At the DFT-PBEsol level, ZrO2 in the polar orthorhombic Pca2_1 structure with Y replacing 6.25% of the cations and O vacancies on 1.56% (compensating) and 3.12% (uncompensated) of the O sites (stress-free, one quasi-random Zr30Y2O61 cell) (remark: not checked against measurements) shows a BH of 195 GPa and a shear modulus G (VRH) of 92 GPa. At the DFT (LDA) level, Y,Ge-codoped polar orthorhombic (Pca2_1) Hf0.5Zr0.5O2 with Y on 6.25% and Ge on 3.12% of the cation sites and compensating vacancies on 1.56% of the O sites (stress-free, one quasi-random Zr15Hf14Y2GeO63 cell) (remark: not checked against measurements) shows a BH of 218 GPa and a shear modulus G (VRH) of 97 GPa. According to r2SCAN+rVV10, vacancy-compensated Eu-doped Pca2₁ HfO2, Eu on 12.5% of cation sites and vacancies on 3.12% of O sites (stress-free, one quasi-random Hf28Eu4O62 cell) (remark: not checked against measurements) has a BH of 207 GPa and a shear modulus G (VRH) of 91 GPa. According to r2SCAN+rVV10, polar orthorhombic (Pca21) Hf0.5Zr0.5O2 with Al on 12.5% of the cation sites and Ta on 12.5% of the cation sites (stress-free, one quasi-random Hf12Zr12Al4Ta4O64 cell) (remark: not checked against measurements; uncertain, as one strain is very soft) has a BH of 149 GPa and a shear modulus G (VRH) of 87 GPa. According to DFT (LDA), polar orthorhombic (Pca21) HfO2 with La on 6.25% of the cation sites, Gd on 6.25% of the cation sites and compensating vacancies on 3.12% of the O sites (stress-free, one quasi-random Hf28La2Gd2O62 cell) (remark: not checked against measurements) has a BH of 223 GPa and a shear modulus G (VRH) of 86 GPa. According to DFT-r2SCAN, La,Gd-codoped polar orthorhombic (Pca2_1) ZrO2 with La on 6.25% and Gd on 6.25% of the cation sites and compensating vacancies on 3.12% of the O sites (stress-free, one quasi-random Zr28La2Gd2O62 cell) (remark: not checked against measurements; the polar phase is strongly distorted; uncertain, as one strain is very soft) has a BH of 195 GPa and a shear modulus G (VRH) of 77 GPa. According to r2SCAN+rVV10, Ce-substituted Hf0.25Zr0.75O2 (monoclinic, P21/c) with a Ce cation fraction of 6.25% (stress-free, one quasi-random Zr23Hf7Ce2O64 cell) (remark: not checked against measurements) has a BH of 163 GPa and a shear modulus G (VRH) of 89 GPa. According to DFT-PBEsol, the polar Pca2₁ phase of Hf0.5Zr0.5O2 with 12.5 cat.% Lu and 12.5 cat.% Nb (stress-free, one quasi-random Hf12Zr12Lu4Nb4O64 cell) (remark: not checked against measurements) has a BH of 198 GPa and a shear modulus G (VRH) of 102 GPa. According to r2SCAN+rVV10, monoclinic (P21/c) HfO2 with La on 9.38% of the cation sites and P on 9.38% of the cation sites (stress-free, one quasi-random Hf26La3P3O64 cell) (remark: not checked against measurements) has a BH of 147 GPa and a shear modulus G (VRH) of 69 GPa. According to DFT-PBEsol, vacancy-compensated Ni-doped Pca2₁ ZrO2, Ni on 3.12% of cation sites and vacancies on 1.56% of O sites (stress-free, one quasi-random Zr31NiO63 cell) (remark: not checked against measurements) has a BH of 201 GPa and a shear modulus G (VRH) of 96 GPa. According to DFT-HSE06, vacancy-compensated K-doped Pca2₁ ZrO2, K on 6.25% of cation sites and vacancies on 4.69% of O sites (stress-free, one quasi-random Zr30K2O61 cell) (remark: not checked against measurements; a more distorted form of the stress-free polar phase is lower) has a BH of 181 GPa and a shear modulus G (VRH) of 90 GPa. At the DFT (LDA) level, vacancy-compensated Gd-doped Pca2₁ Hf0.5Zr0.5O2, Gd on 6.25% of cation sites and vacancies on 1.56% of O sites (stress-free, one quasi-random Hf15Zr15Gd2O63 cell) (remark: not checked against measurements) shows a BH of 222 GPa and a shear modulus G (VRH) of 104 GPa. At the DFT-r2SCAN level, vacancy-compensated Dy-doped Pca2₁ Hf0.5Zr0.5O2, Dy on 6.25% of cation sites and vacancies on 1.56% of O sites (stress-free, one quasi-random Hf15Zr15Dy2O63 cell) (remark: not checked against measurements) shows a BH of 207 GPa and a shear modulus G (VRH) of 102 GPa. According to r2SCAN+rVV10, Lu-substituted m-phase HfO2 (P21/c) with a Lu cation fraction of 6.25% and a compensating O-vacancy fraction of 1.56% (stress-free, one quasi-random Hf30Lu2O63 cell) (remark: not checked against measurements) has a BH of 192 GPa and a shear modulus G (VRH) of 100 GPa. According to DFT-PBEsol, vacancy-compensated Cd-doped Pca2₁ HfO2, Cd on 3.12% of cation sites and vacancies on 1.56% of O sites (stress-free, one quasi-random Hf31CdO63 cell) (remark: not checked against measurements) has a BH of 214 GPa and a shear modulus G (VRH) of 105 GPa. At the r2SCAN+rVV10 level, the polar Pca2₁ phase of ZrO2 with 6.25 cat.% Lu and 6.25 cat.% Nb (stress-free, one quasi-random Zr28Lu2Nb2O64 cell) (remark: not checked against measurements) shows a BH of 205 GPa and a shear modulus G (VRH) of 107 GPa. At the DFT-r2SCAN level, polar orthorhombic (Pca21) Hf0.5Zr0.5O2 with Ga on 6.25% of the cation sites and compensating vacancies on 1.56% of the O sites (stress-free, one quasi-random Hf15Zr15Ga2O63 cell) (remark: not checked against measurements) shows a BH of 197 GPa and a shear modulus G (VRH) of 93 GPa. At the DFT-PBEsol level, Ce-alloyed polar Pca2₁ HfO2 with Ce on 12.5% of cation sites (stress-free, one quasi-random Hf28Ce4O64 cell) (remark: not checked against measurements) shows a BH of 214 GPa and a shear modulus G (VRH) of 102 GPa. According to DFT (LDA), vacancy-compensated Sr-doped Pca2₁ Hf0.5Zr0.5O2, Sr on 6.25% of cation sites and vacancies on 3.12% of O sites (stress-free, one quasi-random Hf15Zr15Sr2O62 cell) (remark: not checked against measurements) has a BH of 209 GPa and a shear modulus G (VRH) of 99 GPa. At the DFT (LDA) level, polar orthorhombic (Pca21) Hf0.5Zr0.5O2 with uncompensated vacancies on 3.12% of the O sites (stress-free, one quasi-random Hf16Zr16O62 cell) (remark: not checked against measurements) shows a BH of 220 GPa and a shear modulus G (VRH) of 111 GPa. According to DFT (LDA), polar orthorhombic (Pca21) Hf0.5Zr0.5O2 with La on 3.12% of the cation sites and F on 1.56% of the anion sites (stress-free, one quasi-random Zr16Hf15LaO63F cell) (remark: not checked against measurements) has a BH of 226 GPa and a shear modulus G (VRH) of 110 GPa. According to DFT-HSE06, polar orthorhombic (Pca21) ZrO2 with Pr on 6.25% of the cation sites and compensating vacancies on 1.56% of the O sites (stress-free, one quasi-random Zr30Pr2O63 cell) (remark: not checked against measurements) has a BH of 193 GPa and a shear modulus G (VRH) of 96 GPa. According to DFT-HSE06, La,Si-codoped polar orthorhombic (Pca2_1) ZrO2 with La on 6.25% and Si on 3.12% of the cation sites and compensating vacancies on 1.56% of the O sites (stress-free, one quasi-random Zr29La2SiO63 cell) (remark: not checked against measurements; the polar phase is strongly distorted; uncertain, as one strain is very soft) has a BH of 167 GPa and a shear modulus G (VRH) of 73 GPa. At the DFT (LDA) level, Ti-alloyed polar Pca2₁ HfO2 with Ti on 12.5% of cation sites (stress-free, one quasi-random Hf28Ti4O64 cell) (remark: not checked against measurements) shows a BH of 225 GPa and a shear modulus G (VRH) of 116 GPa.